First-principles data

reaction in water in which HO2⁻ retains its O–O bond while cleaving the Si–O bond of a SiF3-OSi(OH)3 cluster used to model SiO2, plus 3 explicit H2O, etchant conc. 1 M, proceeding associatively
functional: LC-ωPBE-D3(BJ)/SMD//B3LYP-D4
remark: this method missed its lab check; in ωB97M-V/SMD it lies below a neighboring minimum, so is no barrier from that side
Gibbs energy of the second transition state relative to the separated reactants (H transfer, 25 °C): -22.3 kJ/mol

the aqueous oxidation of the Si-Ge bond of Si(GeH3)(OH)2-GeH3 (a cluster model of SiGe) by H2O2 with F⁻, 3 further explicit waters, etchant at 1 mol/L, its parts already together, multistep oxidation
functional: ωB97M-V/SMD//B3LYP-D4
remark: this method missed its lab check; the vibrations don't confirm a saddle
Gibbs energy of the second transition state relative to the separated reactants (Si-Ge breaks, 25 °C): 20.3 kJ/mol

aqueous-phase rupture of the Zr–N linkage in Zr(OH)3-NHZr(OH)3, a molecular model of surface-oxidised zirconium nitride, by HF together with H3O⁺, 3 more waters included explicitly, 1 mol dm⁻³ etchant with its components already associated, metal first takes up the new ligand
functional: ωB97M-V/C-PCM//B3LYP-D4
remark: this method missed its lab check; no saddle was found, so a constrained structure stands in for it; includes the metal's uptake of water; the metal may hold too few waters; forms with a further bridge, which can be much lower, were left out
Gibbs energy of the second transition state relative to the separated reactants (Zr-N breaks, 25 °C): -207.7 kJ/mol

Si–O bond cleavage at Si(OH)2-O in the Si(OH)2O(SiH2O)2 ring (a cluster model of strained SiO2) by HF in aqueous solution, plus 3 explicit H2O, etchant conc. 1 M, proceeding associatively
functional: r²SCAN-D4/SMD//B3LYP-D4
remark: this method missed its lab check; in ωB97M-V/SMD it lies below a neighboring minimum, so is no barrier from that side
Gibbs energy of the second transition state relative to the separated reactants (Si-O breaks and H transfer, 25 °C): 36.6 kJ/mol

wet-chemical oxidation of the Si-C bond in a SiOCH low-k dielectric (Si(OSiH3)3-CH3 cluster) by aqueous H2SO5, 3 additional explicit water molecules, 1 M preassociated etchant, stepwise oxidation
functional: ωB97M-V/C-PCM//B3LYP-D4
remark: this method missed its lab check; probably too high, as this functional overestimates saddles with a long O-O bond
Gibbs energy of the second transition state relative to the separated reactants (C-O forms, Si-C breaks, O-O breaks and H transfer, 25 °C): 171.7 kJ/mol

aqueous Si-Si hydrolysis in SiGe modeled as the SiH2(OH)-Si(GeH3)3 cluster, pure water, 3 explicit water molecules added, direct reaction, no adduct formed
functional: ωB97M-V/C-PCM//B3LYP-D4
remark: this method missed its lab check; in ωB97M-V/SMD it lies below a neighboring minimum, so is no barrier from that side
Gibbs energy of the second transition state relative to the separated reactants (H transfer, 25 °C): 59.9 kJ/mol

wet-etch reaction in which liquid water breaks the Ge-Ge bond of germanium modeled as a GeF3-GeH3 cluster, associative pathway in pure water, 3 extra explicit H2O
functional: r²SCAN-D4/SMD//B3LYP-D4
remark: this method missed its lab check; in ωB97M-V/SMD it lies below a neighboring minimum, so is no barrier from that side
Gibbs energy of the second transition state relative to the separated reactants (Ge-O forms, 25 °C): 22.4 kJ/mol

rupture of the Si–O linkage of Si(OH)2F-OH by HF acting together with H3O⁺ in water, 1 M pre-complexed etchant, +3 explicit H2O, associative route
functional: ωB97M-V/SMD//B3LYP-D4
remark: this method missed its lab check; in ωB97M-V/SMD it lies below a neighboring minimum, so is no barrier from that side
Gibbs energy of the second transition state relative to the separated reactants (H transfer, 25 °C): 26.8 kJ/mol

Hf–N bond cleavage in Hf(OH)3-NHHf(OH)3 (a cluster model of an oxidized hafnium nitride surface) by HF in aqueous solution, microsolvated by 3 extra waters, 1 mol/L etchant, metal binds the entering ligand first
functional: ωB97M-V/SMD//B3LYP-D4
remark: this method missed its lab check; no saddle was found, so a constrained structure stands in for it; includes the metal's uptake of water; the metal may hold too few waters; forms with a further bridge, which can be much lower, were left out
Gibbs energy of the second transition state relative to the separated reactants (Hf-N breaks, 25 °C): -144.9 kJ/mol

hydrolytic Si–N scission mediated by aqueous H3PO4 in a Si(NH2)(OH)2-N(SiH3)2 cluster representing silicon nitride, plus 3 explicit H2O, etchant conc. 1 M, proceeding associatively
functional: ωB97M-V/C-PCM//B3LYP-D4
remark: this method missed its lab check; in ωB97M-V/SMD it lies below a neighboring minimum, so is no barrier from that side
Gibbs energy of the second transition state relative to the separated reactants (H transfer, 25 °C): 5.9 kJ/mol

Si–Si bond cleavage in the silicon cluster model Si(SiH3)(OH)2-SiH3 by OH⁻ in the presence of N(CH3)4⁺ in aqueous solution, 1 M pre-complexed etchant, +3 explicit H2O, associative route
functional: ωB97M-V/C-PCM//B3LYP-D4
remark: this method missed its lab check; in ωB97M-V/SMD it lies below a neighboring minimum, so is no barrier from that side
Gibbs energy of the second transition state relative to the separated reactants (Si-Si breaks, 25 °C): -9.5 kJ/mol

Si–O bond cleavage in Si(OSiH3)2Cl-OSiH3 (a cluster model of SiO2) by HF2⁻ in aqueous solution, plus 3 explicit H2O, etchant conc. 1 M, proceeding associatively
functional: ωB97M-V/C-PCM//B3LYP-D4
remark: this method missed its lab check; in ωB97M-V/SMD it lies below a neighboring minimum, so is no barrier from that side
Gibbs energy of the second transition state relative to the separated reactants (H transfer, 25 °C): 35.1 kJ/mol

cleavage of the Si–Si bond in the Si cluster model SiH2(OH)-Si(SiH3)3 by aqueous OH⁻, plus 3 explicit H2O, etchant conc. 1 M, proceeding associatively
functional: LC-ωPBE-D3(BJ)/SMD//B3LYP-D4
remark: this method missed its lab check; in ωB97M-V/SMD it lies below a neighboring minimum, so is no barrier from that side
Gibbs energy of the second transition state relative to the separated reactants (Si-Si breaks, 25 °C): 15.7 kJ/mol

HF-assisted B–F bond hydrolysis in aqueous [B(OH)F2-F]⁻, dissociative reaction path, 1 M etchant, 3 added explicit waters
functional: DLPNO-CCSD(T)/CBS//B3LYP-D4 plus ωB97M-V/SMD solvation
remark: this method missed its lab check; no saddle was found, so a constrained structure stands in for it
Gibbs energy of the second transition state relative to the separated reactants (B-O forms, 25 °C): 86.3 kJ/mol

aqueous acid attack by H3O⁺ on cluster-modeled SiO2 (Si(OH)2F-OSiH3) with hydrolytic Si-O bond rupture, plus 4 explicit H2O, etchant conc. 1 M, proceeding associatively
functional: PBE0-D3(BJ)/SMD//B3LYP-D4
remark: this method missed its lab check; in ωB97M-V/SMD it lies below a neighboring minimum, so is no barrier from that side; probably too high, as the hydronium must stay beside the bond
Gibbs energy of the second transition state relative to the separated reactants (H transfer, 25 °C): 55.8 kJ/mol

Si-Si bond scission (Si cluster model: SiH2(SiH3)-SiH3, etchant: aqueous HO2⁻, O-O bond unbroken), plus 3 explicit H2O, etchant conc. 1 M, proceeding associatively
functional: DLPNO-CCSD(T)/CBS//B3LYP-D4 plus ωB97M-V/SMD solvation
remark: this method missed its lab check; no saddle was found, so a constrained structure stands in for it
Gibbs energy of the second transition state relative to the separated reactants (Si-Si breaks, 25 °C): 72.7 kJ/mol

aqueous Si-Si hydrolysis in SiGe modeled as the SiH(GeH3)2-SiH3 cluster, pure water, 3 explicit water molecules added, direct reaction, no adduct formed
functional: ωB97M-V/C-PCM//B3LYP-D4
remark: this method missed its lab check; in ωB97M-V/SMD it lies below a neighboring minimum, so is no barrier from that side
Gibbs energy of the second transition state relative to the separated reactants (3 H transfers, 25 °C): 145.8 kJ/mol

acetic acid-induced Si–O scission in Si(OH)3-OSiH3 (a cluster mimicking SiO2) in aqueous medium, plus 3 explicit H2O, etchant conc. 1 M, proceeding associatively
functional: PBE0-D3(BJ)/SMD//B3LYP-D4
remark: this method missed its lab check; in ωB97M-V/SMD it lies below a neighboring minimum, so is no barrier from that side
Gibbs energy of the second transition state relative to the separated reactants (Si-O breaks and H transfer, 25 °C): 79.9 kJ/mol

aqueous-phase oxidation, with HO2⁻ as the oxidant, of the germanium–silicon bond in the Ge(OSiH3)2(SiH3)-SiH3 cluster used to model SiGe under its native oxide, 1 M etchant, +3 explicit H2O, multi-step oxidation
functional: LC-ωPBE-D3(BJ)/SMD//B3LYP-D4
remark: this method missed its lab check; no saddle was found, so a constrained structure stands in for it
Gibbs energy of the second transition state relative to the separated reactants (Ge-Si breaks, 25 °C): 19.2 kJ/mol

reaction of the F⁻ anion with Si(NH2)3–N(CH3)2 (model compound for SiCN) that cleaves the Si–N linkage in water, plus 3 explicit H2O, etchant conc. 1 M, proceeding associatively
functional: ωB97M-V/SMD//B3LYP-D4
remark: this method missed its lab check; in ωB97M-V/SMD it lies below a neighboring minimum, so is no barrier from that side
Gibbs energy of the second transition state relative to the separated reactants (H transfer, 25 °C): 52.3 kJ/mol

aqueous-phase silicon–nitrogen bond scission by F⁻ in silicon oxynitride modeled as the Si(OSiH3)(NH2)2-NHSiH3 cluster, plus 3 explicit H2O, etchant conc. 1 M, proceeding associatively
functional: ωB97M-V/SMD//B3LYP-D4
remark: this method missed its lab check; in ωB97M-V/SMD it lies below a neighboring minimum, so is no barrier from that side
Gibbs energy of the second transition state relative to the separated reactants (H transfer, 25 °C): 67.3 kJ/mol

B-O bond-breaking reaction in wet etching of borosilicate glass (modeled as a BF2-OSi(OH)3 cluster) by aqueous HF, plus 3 explicit H2O, etchant conc. 1 M, proceeding associatively
functional: LC-ωPBE-D3(BJ)/SMD//B3LYP-D4
remark: this method missed its lab check; no saddle was found, so a constrained structure stands in for it
Gibbs energy of the second transition state relative to the separated reactants (B-O breaks and H transfer, 25 °C): 45.3 kJ/mol

aqueous HF + H3O⁺ etch step on SiN_x (cage cluster Si4(NH)6, Si-N bond broken at corner SiF-NH, other corners H-passivated), 1 M pre-complexed etchant, +3 explicit H2O, associative route
functional: ωB97M-V/SMD//B3LYP-D4
remark: this method missed its lab check; in ωB97M-V/SMD it lies below a neighboring minimum, so is no barrier from that side
Gibbs energy of the second transition state relative to the separated reactants (Si-N breaks, 25 °C): -89.2 kJ/mol

B-O bond-breaking step in the acid hydrolysis of borosilicate glass by aqueous H3O⁺ (cluster model B(OH)2-OSi(OH)3), plus 3 explicit H2O, etchant conc. 1 M, proceeding associatively
functional: LC-ωPBE-D3(BJ)/SMD//B3LYP-D4
remark: this method missed its lab check; in ωB97M-V/SMD it lies below a neighboring minimum, so is no barrier from that side; probably too high, as the hydronium must stay beside the bond
Gibbs energy of the second transition state relative to the separated reactants (H transfer, 25 °C): 60.5 kJ/mol

the aqueous cleavage of the Si-N bond of Si(NHSiH3)2(OH)-NHSiH3 (a cluster model of silicon nitride) by water (helped by ethylenediamine), 3 further explicit waters, etchant at 1 mol/L, associative path
functional: PBE0-D3(BJ)/SMD//B3LYP-D4
remark: this method missed its lab check; in ωB97M-V/SMD it lies below a neighboring minimum, so is no barrier from that side
Gibbs energy of the second transition state relative to the separated reactants (H transfer, 25 °C): 55.0 kJ/mol
Gibbs energy of the fourth transition state relative to the separated reactants (Si-N breaks, 25 °C): 32.9 kJ/mol

H3PO4-aided Si-O hydrolysis step in aqueous etching of Al silicate (cluster model Si(OH)3-OAl(OH)2(H2O)), plus 3 explicit H2O, etchant conc. 1 M, proceeding associatively
functional: PBE0-D3(BJ)/SMD//B3LYP-D4
remark: this method missed its lab check; in ωB97M-V/SMD it lies below a neighboring minimum, so is no barrier from that side; includes the metal's uptake of water; the metal may hold too few waters; forms with a further bridge, which can be much lower, were left out
Gibbs energy of the second transition state relative to the separated reactants (H transfer, 25 °C): 40.8 kJ/mol

the aqueous cleavage of the Si-N bond of Si(OH)3-NHSiH3 (a cluster model of silicon nitride) by F⁻, 1 further explicit water, etchant at 1 mol/L, associative path
functional: DLPNO-CCSD(T)/CBS//B3LYP-D4 plus ωB97M-V/SMD solvation
remark: this method missed its lab check; in ωB97M-V/SMD it lies below a neighboring minimum, so is no barrier from that side; with so few waters the separated reactants lie too high, so the etchant seems too reactive
Gibbs energy of the second transition state relative to the separated reactants (H transfer, 25 °C): 31.7 kJ/mol
Gibbs energy of the third transition state relative to the separated reactants (Si-N breaks and H transfer, 25 °C): 30.5 kJ/mol

cleavage of the Si–Si bond in the Si cluster model Si(SiH3)2F-SiH3 by aqueous OH⁻, plus 3 explicit H2O, etchant conc. 1 M, proceeding associatively
functional: ωB97M-V/C-PCM//B3LYP-D4
remark: this method missed its lab check; no saddle was found, so a constrained structure stands in for it
Gibbs energy of the second transition state relative to the separated reactants (Si-Si breaks, 25 °C): 3.6 kJ/mol

aqueous cleavage of the Si-N bond of Si(OPO(OH)2)(OH)2-NHSiH3 (a cluster model of nitride in phosphoric acid) by water (helped by H3PO4), plus 3 explicit H2O, etchant conc. 1 M, proceeding associatively
functional: ωB97M-V/C-PCM//B3LYP-D4
remark: this method missed its lab check; in ωB97M-V/SMD it lies below a neighboring minimum, so is no barrier from that side
Gibbs energy of the second transition state relative to the separated reactants (H transfer, 25 °C): -2.3 kJ/mol

aqueous cleavage of the B-O bond of B(OH)2-OPO(OH)2 (a cluster model of borophosphosilicate glass) by water (helped by H3PO4), plus 3 explicit H2O, etchant conc. 1 M, proceeding associatively
functional: ωB97M-V/SMD//B3LYP-D4
remark: this method missed its lab check; in ωB97M-V/SMD it lies below a neighboring minimum, so is no barrier from that side
Gibbs energy of the second transition state relative to the separated reactants (H transfer, 25 °C): 2.0 kJ/mol

Ge–Si bond cleavage in GeH(SiH3)F-SiH3 (a cluster model of SiGe) by HF2⁻ in aqueous solution, plus 3 explicit H2O, etchant conc. 1 M, proceeding associatively
functional: ωB97M-V/C-PCM//B3LYP-D4
remark: this method missed its lab check; no saddle was found, so a constrained structure stands in for it
Gibbs energy of the second transition state relative to the separated reactants (Ge-Si breaks, 25 °C): 144.4 kJ/mol

aqueous cleavage of the Hf-N bond of Hf(NH2)3-NHHf(NH2)3 (a cluster model of a nitrogen-rich nitride of Hf) by HCl, 3 more waters included explicitly, 1 mol dm⁻³ etchant with its components already associated, metal first takes up the new ligand
functional: PBE0-D3(BJ)/SMD//B3LYP-D4
remark: this method missed its lab check; no saddle was found, so a constrained structure stands in for it; includes the metal's uptake of water; the metal may hold too few waters; forms with a further bridge, which can be much lower, were left out
Gibbs energy of the second transition state relative to the separated reactants (Hf-N breaks, 25 °C): -378.1 kJ/mol